Calculated properties

Calculations on the reaction MoO2Br* + H2 → MoHO2* + HBr on amorphous SiO2 with 4.1 OH per nm², carrying the product of O-H* + MoO2Br2 → O-MoO2Br* + HBr (1.45 nm² cell, gas at 10 Pa) with transition-state theory on ωB97M-V//r2SCAN+rVV10 (remark: not checked against measurements; no saddle was found; one patch of a glass that a learned potential made; the reference surface relaxed to a lower form; the slab has a lower form) yield a log10(r_net / s⁻¹) per site at 150 °C, competing reactions neglected of -10.4, a log10(r_net / s⁻¹) per site at 250 °C, competing reactions neglected of -7.8, a log10(r_net / s⁻¹) per site at 350 °C, competing reactions neglected of -6.0 and a log10(r_net / s⁻¹) per site at 450 °C, competing reactions neglected of -4.7.
Calculations on the reaction [C2H3O2]* + Ta(NMe2)5 → NMe2* + [C2H3O2]Ta(NMe2)4* (Ta(NMe2)5 = pentakis(dimethylamido)tantalum) at a full inhibitor layer of acetic acid (bound by AcOH → C2H3O2* + ½ H2; 7.6 per nm²) on bare Ru(0001) (1.57 nm² cell, gas at 10 Pa) with transition-state theory on r2SCAN+rVV10 (remark: not checked against measurements; a surface atom is drawn up, over an unknown barrier; from a constrained structure, not a true saddle; the final products' energy is unknown; with estimated vibrations) yield a log10(r_net / s⁻¹) per site at 150 °C, competing reactions neglected of -83.1, a log10(r_net / s⁻¹) per site at 250 °C, competing reactions neglected of -68.4 and a log10(r_net / s⁻¹) per site at 350 °C, competing reactions neglected of -58.4.
Calculations on the reaction BuSH → SBu* + H* (by S-H scission, opening one of the surface's Si-N bonds; BuSH = butanethiol) on β-Si3N4(0001) with Si-H and NH surface densities of 6.0 and 6.0 nm⁻² (lateral cell area 1.50 nm², under 10 Pa of gas) with transition-state theory on HSE06-D3(BJ)//r2SCAN+rVV10 (remark: r2SCAN+rVV10 missed its lab check on sticking probabilities; a lower path may exist; the product can fall back, so it assumes a further step that takes 1 s; with estimated vibrations) yield a log10(r_net / s⁻¹) per site at 150 °C, competing reactions neglected of -18.9, a log10(r_net / s⁻¹) per site at 250 °C, competing reactions neglected of -18.0, a log10(r_net / s⁻¹) per site at 350 °C, competing reactions neglected of -17.3 and a log10(r_net / s⁻¹) per site at 450 °C, competing reactions neglected of -16.8.
Calculations on the reaction [C6H4N3]* + MoO2Cl2 → Cl* + [C6H4N3]MoO2Cl at a full inhibitor layer of benzotriazole (bound by benzotriazole + OH* → C6H4N3* + H2O; 3.6 per nm²), less one molecule per cell, on a-Al2O3 (7.2 OH/nm²) (lateral cell area 1.11 nm², under 10 Pa of gas) with transition-state theory on rev-vdW-DF2//r2SCAN+rVV10 (remark: not checked against measurements; from a constrained structure, not a true saddle; one patch of a glass that a learned potential made; the slab has a lower form; with estimated vibrations) yield a log10(r_net / s⁻¹) per site at 250 °C, competing reactions neglected of -7.6, a log10(r_net / s⁻¹) per site at 400 °C, competing reactions neglected of -6.2 and a log10(r_net / s⁻¹) per site at 550 °C, competing reactions neglected of -5.2.
With transition-state theory on rev-vdW-DF2//r2SCAN+rVV10, we obtain for the reaction PhSH → SPh* + H* (by S-H scission; PhSH = benzenethiol) on bare W(110) (1.13 nm² cell, gas at 10 Pa) (remark: this method missed its lab check on sticking probabilities; an upper limit; no saddle was found) a log10(r_net / s⁻¹) per site at 150 °C, competing reactions neglected of 4.4, a log10(r_net / s⁻¹) per site at 250 °C, competing reactions neglected of 4.3, a log10(r_net / s⁻¹) per site at 350 °C, competing reactions neglected of 4.3 and a log10(r_net / s⁻¹) per site at 450 °C, competing reactions neglected of 4.3.